Computed values

1. Ca3Fe2PbO9 (P-3m1, #164), in the Ba3Fe2PbO9 lattice: HSE06 hybrid DFT electronic density of states near the Fermi level (within about 0.4 eV) 0.078 states/eV per atom, spin polarization near EF 92.14 %, maximum local spin moment 3.683 μ_B
2. La2AgIn3 (P3m1, #156): HISS elastic tensor component C33 83.27 GPa, elastic tensor component C44 50.20 GPa, Hill-averaged Poisson ratio 0.221, aggregate compressional wave velocity VP 3.960 km s⁻¹, S-wave velocity of the polycrystalline material 2.369 km s⁻¹, Debye temperature from elastic constants 257.6 K
3. Ti5Te (Cmmm, #65), under 8 GPa pressure: DFT (PBEsol) (remark: without LO-TO splitting) highest-frequency Γ mode without LO–TO splitting 283 cm^-1
4. MoPdNi2Ge2 (P4mm, #99): DFT (PBEsol) elastic tensor component C33 318.3 GPa, elastic tensor component C44 59.03 GPa, Hill-averaged Poisson ratio 0.358, aggregate compressional wave velocity VP 5.457 km s⁻¹, S-wave velocity of the polycrystalline material 2.563 km s⁻¹, Debye temperature from elastic constants 362.0 K
5. RuCuAl (I4mm): DFT (PBEsol) free-carrier plasma energy in the c direction 4.245 eV, bulk resistivity × MFP, directional mean 7.600 10⁻¹⁶ Ω m², ρ0λ within the basal plane 6.363 10⁻¹⁶ Ω m², product of resistivity and electron mean free path along the c direction 12.44 10⁻¹⁶ Ω m², Hill-averaged Poisson ratio 0.341, aggregate compressional wave velocity VP 5.809 km s⁻¹
6. VZnAl2 (I-4m2, #119): HISS atomic volume 14.1 Å3/atom
7. AlGaTe3 (Cc, #9), +2% biaxial (100) strain at constant perpendicular cell length: HSE06 hybrid DFT theoretical band gap 1.22 eV
8. Sc10CuAu (I4/mmm, #139): r2SCAN meta-GGA formation enthalpy -0.17 eV per atom
9. NaYO2 (P63/mmc), +2% uniaxial strain along [11-20], other dimensions held: DSH theoretical band gap 6.95 eV
10. Ga2SbSe4 (I4/m, #87): DFT (PBEsol) electronic density of states near the Fermi level (within about 0.2 eV) 0.570 states/eV per atom, shear modulus (VRH average) 14.59 GPa, polycrystalline Young's modulus (Hill) 36.40 GPa, elastic tensor component C11 49.75 GPa, elastic tensor component C12 5.08 GPa, elastic tensor component C13 7.85 GPa
11. LiCaCoH6 (F-43m, #216), +2% biaxial (110) strain at constant perpendicular cell length: mBJ theoretical band gap 3.45 eV
12. NaYSeTe (R3m, #160): mTASK effective mass of electrons 0.52 m0